First-principles data

Formula & Symmetry & Case & Method & Remark & Result \\
\hline
non-crystalline In–Ga–Zn oxide with [In]:[Ga]:[Zn] = 2:3:1 & - & In atom (with a share of the trapped electrons; neighbours O at 2.14, 2.17 and 2.30 Å; nearest metal Zn at 2.74 Å; 1.99 Å from the defect) at an O vacancy with one H 3.0 Å away (charge -1; as H on metal; the missing O was bonded to 2 Ga and 1 Zn; the metals nearest to the vacant site are Zn at 1.8 Å, In at 2.0 Å, In at 2.5 Å, Ga at 3.3 Å and Ga at 3.5 Å) & r²SCAN & such values missed their lab check, which had only other elements; a learned potential made the glass; metals trap two of the electrons, and in HSE06 such forms are almost never as stable as charge +1; includes a lasting rearrangement of the glass & quadrupole coupling C_Q of ¹¹⁵In -370 MHz; field-gradient asymmetry η 0.84 \\
W adatom on Ta(100) & - & - & PBEsol & the same calculation in r2SCAN+rVV10 missed its lab check on barriers & hopping diffusion barrier in the easiest direction 1.585 eV; barrier for exchange with a surface atom 2.039 eV \\
tantalum nitride & P6̄m2 & (112̄0) facet, WC prototype, 16.1 Å slab, stepped termination, in-plane cell 2.88 × 10.17 Å, on one of the two slab faces, outermost Ta & r²SCAN & r2SCAN probably overstates the clean faces' magnetism & Bader charge 1.47 e; shortest Ta-N distance 2.079 Å; atomic magnetic moment 0.08 μB \\
beta-gallium oxide & C2/m & defect pair of Si at the Ga position and Ca at the Ga position, lowest-energy configuration for each charge state & HSE06 & not checked against measurements & relaxation volume (charge 0) 7.7 Å³; slope of the formation energy with tensile biaxial strain in the (001) plane (charge 0) -166 meV/%; slope of the formation energy with tensile strain under uniaxial stress along [100] (charge 0) -50 meV/% \\